Computed values

Formula; Symmetry; Functional; Result
Pt2MgSc; Fm-3m; DFT-r2SCAN; "mean Bader basin volume (Sc) 9.7 Å³; mean Bader basin volume (Mg) 5.3 Å³; mean Bader basin volume (Pt) 25.8 Å³"
BaRuZnGa2; P4/mmm; DFT-r2SCAN; "mean Bader basin volume (Ba) 27.2 Å³; mean Bader basin volume (Ru) 22.7 Å³; mean Bader basin volume (Zn) 20.4 Å³; mean Bader basin volume (Ga) 22.0 Å³"
NaTbSi2O6; P21/c; DFT-r2SCAN; "mean Bader basin volume (Na) 9.3 Å³; mean Bader basin volume (Tb) 13.9 Å³; mean Bader basin volume (Si) 2.8 Å³; mean Bader basin volume (O) 17.5 Å³"
InTl5I6; C2/m; r2SCAN+rVV10; "mean Bader basin volume (Tl) 33.7 Å³; mean Bader basin volume (In) 32.4 Å³; mean Bader basin volume (I) 50.2 Å³"
TiTa3Nb4; P4/mmm; DFT-r2SCAN; "mean Bader basin volume (Ti) 11.9 Å³; mean Bader basin volume (Ta) 19.5 Å³; mean Bader basin volume (Nb) 18.3 Å³"
Y2IrIn8; P4/mmm; DFT-r2SCAN; "mean Bader basin volume (Y) 17.1 Å³; mean Bader basin volume (Ir) 24.6 Å³; mean Bader basin volume (In) 25.0 Å³"
IrPd2Te2; Ibam; DFT-r2SCAN; "mean Bader basin volume (Pd) 18.0 Å³; mean Bader basin volume (Ir) 18.3 Å³; mean Bader basin volume (Te) 22.0 Å³"
IrNi4Ca; Cmmm; DFT-r2SCAN; "mean Bader basin volume (Ca) 12.2 Å³; mean Bader basin volume (Ni) 12.9 Å³; mean Bader basin volume (Ir) 20.9 Å³"